Computed values

crystal  symmetry  system  functional  polycrystalline longitudinal sound velocity [km s⁻¹]  polycrystalline transverse sound velocity [km s⁻¹]  θD^el [K]  experiment
NaCl-type CsF  -  -  PET-OMAD-S (machine-learned potential)  2.909  1.519  170.2  Debye temperature 245 K (from measurements near half the Debye temperature)
cubic ZrP  -  -  PET-OMAD-S (machine-learned potential)  6.197  3.234  411.6  -
NaCl  -  -  PBEsol  4.588  2.634  310.6  longitudinal speed of sound 4780 m/s, transverse speed of sound 2.605 km/s (rock salt, 297 K, Hill average from single-crystal constants, resonance), Debye temperature 280 K (calorimetric, fit at T near theta/2)
AlBAs2  P-4m2, tetragonal  +1% uniaxial strain along [100]  PBEsol  6.396  3.786  475.1  -
ordered Mg0.25Zn0.75Se  P-43m, cubic  -  PBEsol  4.401  2.237  261.3  -
PbBiAu4  F-43m, cubic  -  PBEsol  3.023  1.210  148.0  -
CsCl-type CsBr  Pm-3m  at 2 GPa  PET-OMAD-S (machine-learned potential)  2.916  1.633  166.3  CsBr (CsCl structure, Pm-3m) at ambient pressure: transverse speed of sound 1.393 km/s (polycrystal, derived from elastic constants and density, VRH average), Debye temperature 149 K (298 K, from elastic constants); CsBr (CsCl type, Pm-3m) at ambient pressure: longitudinal speed of sound 2.478 km/s (single crystal, 298 K, Hill average of single-crystal constants, ultrasonic pulse)
AlLi  Fd-3m, cubic  on the lattice of LiZn  PET-OMAD-S (machine-learned potential)  8.146  4.643  639.4  -
TiV2B6  R-3m  -  LDA  11.38  7.285  1205  -
ZrLi2N2  P-3m1, trigonal  +1.6% biaxial strain in the (0001) plane  PBEsol  8.061  5.129  774.1  -
RuOs3Al4  Im-3m  -  PBEsol  5.832  3.195  446.8  -
B3 BeSe  -  +1.2% uniaxial strain along [110]  PBEsol  5.886  3.520  451.2  -